With r2SCAN+rVV10 with HSE06 band edges, we obtain for the MgTiO3(10-14)/BaZrO3(110) heterointerface an Ev(MgTiO3) - Ev(BaZrO3) of -0.610 eV and an Ec(MgTiO3) - Ec(BaZrO3) of -0.0225 eV.
Calculations on HgCdS2 [I-42d] with DFT-HSE06 yield an electron Fermi-surface complexity factor calculated with the HSE06 hybrid functional of 0.9, a minimum eigenvalue of the electron effective mass tensor at the HSE06 level of 0.13 m₀, an effective mass m* of electrons along the axis of largest mass from the HSE06 hybrid functional of 0.13 m₀, an assured electron complexity factor (HSE06) of 0.9, an assured DOS mass md* for electrons from HSE06 of 0.12 m₀ and a minimum vertical separation between the two lowest conduction bands near the CBM (HSE06, up to 5 eV) of 3.04 eV.
Measurements on BN (F-43m) find a density of 3.45 g/cm³ (cubic (borazon), single crystal) and a cohesive energy of 6.8 eV per atom (zincblende). Calculations on BN [F-43m, no. 216] with r2SCAN+rVV10 yield a mass density of 3.51 g/cm³, a formation energy ΔEcp relative to the most competing phases of 35 meV per atom and an E_coh of 6.90 eV atom⁻¹.
With PBEsol against the same mixture relaxed again, we obtain for YCuO3 [Pbcm] (compare: mixture) a ΔE vs. competing-phase mixture (PBEsol) of 5 meV per atom.
Calculations on Pnma CaSnO3(100) on Pnma Bi2S3(100) with r2SCAN+rVV10 with HSE06 band edges yield an Ev(CaSnO3) - Ev(Bi2S3) of -1.78 eV and an Ec(CaSnO3) - Ec(Bi2S3) of 0.800 eV.
With r2SCAN+rVV10, we obtain for the Y2BiO2(001)/WO3(001) interface a closest atomic contact across the interface of 2.51 angstrom and an interfacial dipole of -1.59 eV.
Calculations on the Nb3Al2C(100)/In2O3(100) interface with r2SCAN+rVV10 yield a closest atomic contact across the interface of 1.79 angstrom.
Calculations on Pnma SrZnO2(001) on P63/mmc MoSe2(0001) with r2SCAN+rVV10 with HSE06 band edges yield an Ev(SrZnO2) - Ev(MoSe2) of -1.37 eV and an Ec(SrZnO2) - Ec(MoSe2) of 1.08 eV.
With r2SCAN+rVV10 with HSE06 band edges, we obtain for In(101) on rhombohedral CuAlO2(11-20), lattice match 3 (remark: this method failed a lab check: a barrier's change between two metals on one substrate) a Schottky barrier Φn of 1.67 eV and a Schottky barrier Φp of 1.83 eV.
With r2SCAN+rVV10 with HSE06 band edges, we obtain for the SrO(100)/monoclinic HfZrO4(001) [ferroelectric hafnia (100)] heterointerface an Ev(SrO) - Ev(HfZrO4) of 1.02 eV and an Ec(SrO) - Ec(HfZrO4) of 0.0787 eV.
With r2SCAN+rVV10, we obtain for the LaRu2(100)/NaCl(100) interface a closest atomic contact across the interface of 2.48 angstrom and an interfacial dipole of 1.00 eV.
Calculations on the cubic BN(100)/BaSrTi2O6(110) [perovskite (100)] interface with r2SCAN+rVV10 yield a work of separation W_sep of 3.03 J/m^2, a closest atomic contact across the interface of 1.37 angstrom and an interfacial dipole of 0.0825 eV.